First-principles data

Formula, Case, Method, Remark, Common logarithm of the barrier-crossing rate coefficient in s⁻¹ at 100 °C, Common logarithm of the barrier-crossing rate coefficient in s⁻¹ at 200 °C, Common logarithm of the barrier-crossing rate coefficient in s⁻¹ at 300 °C, Common logarithm of the barrier-crossing rate coefficient in s⁻¹ at 400 °C
OH-terminated amorphous SiO2 (4.1 OH nm⁻²), "reaction O-H* + O-B(OEt)2* → (O)2B(OEt)* + EtOH (later ligand exchange; following O-H* + B(OEt)3 → O-B(OEt)2* + EtOH; the grafted B is bonded to one O of the surface), A_cell = 1.45 nm²", transition-state theory on rev-vdW-DF2//r2SCAN+rVV10, r2SCAN+rVV10 missed its lab check on barriers; one patch of a glass that a learned potential made; the products lie above the transition state, 1.1, 3.2, 4.6, 5.5